Calculated properties

According to harmonic transition-state theory on rev-vdW-DF2, the reaction Ru(PhEt)(chd)* → Ru(PhEt)* + chd* on Ru(10-15) (PhEt: ethylbenzene, chd: 1,3-cyclohexadiene) (remark: this method missed its lab check on barriers; an adsorbate's ring lies on the surface, and has nearly left its metal) has a log10 of the backward rate constant in s⁻¹ (300 °C, per site at unit coverages) of 1.2.
According to harmonic transition-state theory on RPBE//rev-vdW-DF2, *C2H6 → *C2H5 + *H over Rh(100) has a log10 of the backward rate constant in s⁻¹ (300 °C, per site at unit coverages) of 9.2 and a log10 of the reaction probability per collision from the gas (300 °C) of -9.3.